Computed values

compound & system & theory & remark & result \\
\hline
Si at the Σ5 symmetric tilt grain boundary on the (310) plane with [001] tilt axis in fcc Cu & solute on the Cu site 2.1 Å away from the interface plane, boundary area of 0.81 nm² per solute atom & DFT-r2SCAN & this method missed its lab check & segregation energy from a substitutional site in bulk Cu (negative if bound) -0.04 eV \\
Ag at the coincidence interface of Cu(111) with bcc Ta(110) & areal solute density 1/0.78 nm⁻², commensurate 14:10 surface cells, θ = 10.2°, ε(Ta) = 3.1%, -2.7% & DFT-r2SCAN & not checked against measurements; an idealized interface, with no sites tried inside the Ta & segregation energy from a substitutional site in bulk Cu (negative if bound) (most stable site) -0.17 eV \\
Ag at the metal/ceramic-type coincidence boundary joining Cu(111) to the Si-terminated (111) face of 3C-SiC & A = 0.72 nm² per solute, coincidence lattice of 13:9 surface meshes, azimuthal rotation 13.9°, SiC strained by -1.4% and -1.4% & DFT-r2SCAN & not checked against measurements; an idealized interface, with no sites tried inside the SiC & segregation energy from a substitutional site in bulk Cu (negative if bound) (most stable site) -0.09 eV \\
chlorine at the coincidence-lattice interface of copper (111) with the nitrogen-terminated (111) face of TiN & substitution at the most open Cu site, coverage one solute per 0.66 nm², 4 and 3 surface cells matched, relative rotation 30°, TiN strained -2.4% and -2.4% & DFT-r2SCAN & not checked against measurements; an idealized interface, with no sites tried inside the TiN & segregation energy from a substitutional site in bulk Cu (negative if bound) 0.29 eV \\
sulfur at the coincidence-site-lattice interface between copper (111) and tantalum-terminated rock-salt TaN(111) & A = 0.72 nm² per solute, coincidence lattice of 13:9 surface meshes, azimuthal rotation 13.9°, TaN strained by -2.3% and -2.3% & DFT-r2SCAN & not checked against measurements; an idealized interface, with no sites tried inside the TaN; the partner has distorted & segregation energy from a substitutional site in bulk Cu (negative if bound) (most stable site) -1.08 eV \\